Simulation summary

Compound, Symmetry, Functional, Remark, Formation energy [eV per atom]
InGaCdO4, "R3m, #160", r²SCAN, -, -1.72
InSc2AlO5, "P3m1, #156", RPA@r2SCAN, -, -2.93
Ga3AlNAs3, "P3m1, #156", HSE, -, -0.25
Ba2SrAl2SnO9, P-3m1, GGA-PBEsol, -, -2.56
SrGe2Te3, Immm, DFT-LDA, -, -0.56
In3Ga4P6As, "Cm, #8", vdW-DF3-opt2, doubtful: it includes the strain energy of another functional's geometry, -0.29
TaWRh4Ni2, P1, HSE, doubtful: it includes the strain energy of another functional's geometry, -0.41
Ti5Mo4Ni, "P4/mmm, #123", r²SCAN, -, -0.11
Sr5N2SeS, "Cm, #8", HSE, -, -1.23
TaNbCo2Si4, "P-4m2, #115", DFT-LDA, doubtful: it includes the strain energy of another functional's geometry, -0.37
TiNiB, "P-3m1, #164", DFT-LDA, doubtful: it includes the strain energy of another functional's geometry, -0.48
TiNi3Si2, "P-6m2, #187", RPA@PBEsol, doubtful: it includes the strain energy of another functional's geometry, -0.20
TiSnTaSe6, "P3m1, #156", DFT-LDA, -, -0.73
AuTlCl4, "C2/m, #12", rev-vdW-DF2, -, -0.68
Zr2VNi4Si4, "Imm2, #44", GGA-PBEsol, -, -0.82
Ba2SrFeO6, "Fm-3m, #225", optB88-vdW, -, -2.55
TiLiAu, "I4mm, #107", GGA-PBEsol, not the ground state, -0.20
CoNi2Zn, P4mm, HSE, doubtful, -0.13
K3SiCl7, "P4/mbm, #127", r²SCAN, -, -1.77
Zr2PdSi2, "Immm, #71", RPA@r2SCAN, -, -0.93
ZrNi2Ge, "P63/mmc, #194", MS-PBEl, doubtful: it includes the strain energy of another functional's geometry, -0.69
CaLa2O4, Fd-3m, HSE, -, -3.24
CoAu2Sn2, "P3m1, #156", GGA-PBEsol, -, -0.02
Fe6PtPd, Fm-3m, GGA-PBEsol, -, 0.02